Calculated properties

A (110) slab of tetragonal RhIr3P2 (space group #109) was studied in DFT-r2SCAN, where its WF equals 5.01 eV.

Within DFT-r2SCAN, the (101) surface of AlCr2O6 (space group P42/mnm) is found to have a WF of 6.50 eV.

A (010) slab of orthorhombic Pd3Au6Sn (space group #65) was studied in r2SCAN+rVV10, where its E_surf equals 1.36 J/m2.

Within r2SCAN+U, monoclinic AgAu2V3O12 (space group #15) is found to have a shear elastic modulus of 17 GPa and a Young modulus of 42 GPa.